DFT results

## post-reactive complex for ScBr3 + TiCl4 → ScBr2Cl + TiBrCl3 (ligand exchange, gas phase), multiplicity = 1
ωB97X-D3(BJ) results
Sc–Br distance (bond broken in the reaction): 4.21 Å
bond order (Mayer) of the Sc–Br bond broken on going from reactants to products: 0.00
Ti–Cl distance (bond broken in the reaction): 2.50 Å
bond order (Mayer) of the Ti–Cl bond broken on going from reactants to products: 0.57
Sc–Cl distance (bond formed in the reaction): 2.40 Å
Mayer bond order (MBO) of the Sc–Cl bond created during the reaction: 0.64